DFT (r2SCAN) gives MgB (space group Fmmm) an average net Bader charge per Mg atom of 1.07 e and an average net Bader charge per B atom of -1.07 e.
r2SCAN+rVV10 predicts that CsSrGaSe₃ (space group #63) has an average net Bader charge per Cs atom of 0.81 e, an average net Bader charge per Sr atom of 1.50 e, an average net Bader charge per Ga atom of 0.99 e and an average net Bader charge per Se atom of -1.10 e.
DFT (r2SCAN) gives BaTa₈O₁₄ (space group #55) an average net Bader charge per Ba atom of 1.63 e, an average net Bader charge per Ta atom of 2.08 e and an average net Bader charge per O atom of -1.31 e.
r2SCAN+U predicts that MgNiF₄ (space group #109) has an average net Bader charge per Mg atom of 1.80 e, an average net Bader charge per Ni atom of 1.51 e and an average net Bader charge per F atom of -0.83 e.
r2SCAN+U predicts that NiVAsO₆ (space group #163) has an average net Bader charge per Ni atom of 1.45 e, an average net Bader charge per V atom of 2.39 e, an average net Bader charge per As atom of 2.90 e and an average net Bader charge per O atom of -1.12 e.
r2SCAN+rVV10 gives Na2TlBiI6 (space group R3) an average net Bader charge per Na atom of 0.87 e, an average net Bader charge per Tl atom of 0.60 e, an average net Bader charge per Bi atom of 1.22 e and an average net Bader charge per I atom of -0.59 e.
DFT (r2SCAN) predicts that LaPdSbH (space group P3m1) has an average net Bader charge per La atom of 1.65 e, an average net Bader charge per Pd atom of -0.65 e, an average net Bader charge per Sb atom of -0.66 e and an average net Bader charge per H atom of -0.34 e.
DFT (r2SCAN) gives Sr₂MgCu₆Zn (space group #12) an average net Bader charge per Sr atom of 1.37 e, an average net Bader charge per Mg atom of 1.32 e, an average net Bader charge per Cu atom of -0.65 e and an average net Bader charge per Zn atom of -0.19 e.
DFT (r2SCAN) predicts that SrPtZn (space group #129) has an average net Bader charge per Sr atom of 1.35 e, an average net Bader charge per Pt atom of -1.65 e and an average net Bader charge per Zn atom of 0.30 e.
r2SCAN+rVV10 gives C₁₈H₁₇N₃OS (space group #2) an average net Bader charge per C atom of 0.14 e, an average net Bader charge per H atom of 0.07 e, an average net Bader charge per O atom of -1.20 e, an average net Bader charge per N atom of -0.95 e and an average net Bader charge per S atom of 0.41 e.
DFT (r2SCAN) gives Sr₂ScPd₇P₃ (space group #119) an average net Bader charge per Sr atom of 1.41 e, an average net Bader charge per Sc atom of 1.68 e, an average net Bader charge per Pd atom of -0.42 e and an average net Bader charge per P atom of -0.51 e.
DFT (r2SCAN) gives Sc₂Zr₈O₁₉ (space group #115) an average net Bader charge per Sc atom of 2.09 e, an average net Bader charge per Zr atom of 2.71 e and an average net Bader charge per O atom of -1.36 e.
DFT (r2SCAN) predicts that Gd₇Pd₃ (space group #186) has an average net Bader charge per Gd atom of 0.93 e and an average net Bader charge per Pd atom of -2.17 e.
r2SCAN+rVV10 predicts that C₁₀H₁₆Cl₄Se (space group #15) has an average net Bader charge per C atom of 0.00 e, an average net Bader charge per H atom of 0.05 e, an average net Bader charge per Se atom of 0.81 e and an average net Bader charge per Cl atom of -0.40 e.
r2SCAN+rVV10 predicts that Tl₂Ag₂Se₃S (space group #5) has an average net Bader charge per Tl atom of 0.78 e, an average net Bader charge per Ag atom of 0.35 e, an average net Bader charge per Se atom of -0.52 e and an average net Bader charge per S atom of -0.70 e.
DFT (r2SCAN) gives La₂Ni₄AuAs₃ (space group #115) an average net Bader charge per La atom of 1.59 e, an average net Bader charge per Ni atom of -0.10 e, an average net Bader charge per Au atom of -0.66 e and an average net Bader charge per As atom of -0.70 e.